{"formula": "TiCo", "case": "(001) film, about 8 Å thick, with Ir for the outermost Co", "xc": "HSE12", "WF [eV]": 4.90}
{"formula": "Sr3As2", "sg": "P-3m1, No. 164", "xc": "PBEsol", "elastic constant C13 [GPa]": 29.60, "elastic constant C33 [GPa]": 34.95, "elastic constant C44 [GPa]": 28.86, "ν_VRH": 0.292, "longitudinal sound speed in the polycrystalline material [km/s]": 3.721, "transverse wave speed cT in a polycrystalline solid [km/s]": 2.018}
{"formula": "LiNbO3-type TiZnO3", "case": "gadolinium at the titanium position, on 1 of 8 sublattice sites", "xc": "PBEsol", "theoretical width of the largest electronic gap close to EF [eV]": 2.807, "theoretical HOMO-LUMO energy gap ΔEHL [eV]": 0.000, "measured": "undoped TiZnO3 (R-3): band gap = 3.1 eV"}
{"formula": "PtFr2Cl6", "sg": "Fm-3m, No. 225", "case": "bromine at the chlorine position, on 1 of 24 sublattice sites", "xc": "HSE06", "remark": "doubtful: it includes the strain energy of another functional's geometry", "substitutional energy [eV]": 0.22}
{"formula": "Ag2MgGeS4", "sg": "I-4, No. 82", "xc": "r2SCAN", "unit-cell edge length a [angstrom]": 5.753, "c-axis lattice parameter [angstrom]": 10.81}
{"formula": "CuTiHf", "sg": "I4mm, No. 107", "xc": "r2SCAN", "unit-cell edge length a [angstrom]": 3.057, "c-axis lattice parameter [angstrom]": 10.82, "ρ [g/cm³]": 9.524, "nearest-neighbor distance averaged over all atoms [angstrom]": 2.725, "closest atom–atom distance [angstrom]": 2.655}
{"formula": "TiVInC", "sg": "P-3m1", "case": "neutral Ti vacancy, 32-atom cell", "xc": "PBEsol", "electronic density of states near the Fermi level (within about 0.4 eV) [states/eV per atom]": 0.621}
{"formula": "MoTa3Si2", "sg": "Fmm2, No. 42", "case": "(110) surface plane, 4.3 Å thin film", "xc": "r2SCAN", "electronic density of states near the Fermi level (within about 0.2 eV) [states/eV per atom]": 0.631}
{"formula": "CaCuAl", "sg": "I4/mmm", "case": "neutral Al interstitial, 30-atom cell", "xc": "MS-PBEl", "electronic density of states near the Fermi level (within about 0.4 eV) [states/eV per atom]": 0.352}
{"formula": "La2Pd2In", "sg": "P4/mbm", "xc": "HSE06", "electronic density of states near the Fermi level (within about 0.4 eV) [states/eV per atom]": 0.523}
{"formula": "Ag4Au4Pd", "sg": "I4/mmm, No. 139", "case": "(110) surface plane, 12.2 Å thin film", "xc": "HSE06", "electronic density of states near the Fermi level (within about 0.2 eV) [states/eV per atom]": 0.208}
{"formula": "Be2MgP2", "sg": "P-3m1, No. 164", "case": "(11-20) surface plane, 12.7 Å thin film", "xc": "SevenNet-l3i5 (machine-learned potential)", "E_surf [J/m^2]": 0.82}
{"formula": "Al6C3N2", "sg": "R-3m, No. 166", "case": "selenium at the carbon position (6-fold site), on 1 of 12 sublattice sites", "xc": "r2SCAN", "theoretical HOMO-LUMO energy gap ΔEHL [eV]": 0.000}
{"formula": "A15 Nb3Si", "sg": "Pm-3n, No. 223", "case": "cadmium at the silicon position, on 1 of 8 sublattice sites", "xc": "HSE06", "substitutional energy [eV]": 2.48}
{"formula": "Bi2La3Te", "sg": "Immm, No. 71", "case": "(010) surface plane, 9.8 Å thin film", "xc": "PET-OMAD-S (machine-learned potential)", "E_surf [J/m^2]": 0.37}
{"formula": "Ru2SrO6", "sg": "P-31m, No. 162", "case": "rhenium at the ruthenium position, on 1 of 6 sublattice sites", "xc": "PBEsol", "remark": "doubtful: the cells may be in different spin or electronic states, so their differences needn't come from the stated change", "substitutional energy [eV]": -2.69}